DFT results

At the anisotropic Eliashberg theory in r2SCAN level, BaPtAl₃ (No. 107) shows a superconducting temperature by anisotropic Eliashberg theory in r2SCAN of 0.9 K.

According to r2SCAN, sodium zinc antimonide (No. 186) has a calculated band gap of 0.4 eV.

At the r2SCAN level, Zn3BeSe4 (P-43m) shows an electronic permittivity of 6.17.

At the PBEsol, Reuss's bound at 300 K level, CeCoGe2 (Cmcm) shows a Reuss bulk modulus at 300 K by PBEsol of 111 GPa.

According to r2SCAN, CeHg₂Cd (No. 225) has a density of 10.98 g/cm³ and a cohesive energy of 1.94 eV/atom.

At the r2SCAN level, Cs₂PbF₆ (No. 164) shows a calculated least direct gap of 4.60 eV.

According to r2SCAN, LaAgCdP2 (P3m1) (remark: without LO-TO splitting) has a highest zone-center phonon of 281 cm⁻¹.

At the PBEsol level, Cr3Si (Pm-3n) shows a logarithmic mean energy of the phonons that couple of 33.4 meV, a London penetration depth without defects of 48 nm, a coherence length without defects of 2561 nm and a product of λ and the phonons' mean square energy of 413 meV².

In experiments on PtSi (Pnma), the work function is 5.4 eV (approximate mid-value of reported values). According to r2SCAN, the (111) surface of orthorhombic platinum silicide (No. 62) has a work function of 5.1 eV.

According to r2SCAN+rVV10, Sr₂BiI (No. 166) has a lowest optical vibration at Γ of 52 cm⁻¹ and a highest vibration at Γ, with the longitudinal shift of 146 cm⁻¹.

At the r2SCAN level, L12 titanium trialuminide (No. 221) shows a magnetic moment of 0.0 μB per atom.

When CoPt (P4/mmm) is measured, the density is 15.5 g/cm³. At the r2SCAN level, L11 CoPt shows a density of 15.75 g/cm³, an energy above competing phases of 89 meV/atom, a cohesive energy of 5.23 eV/atom and a states at Fermi level of 0.88 per eV per atom.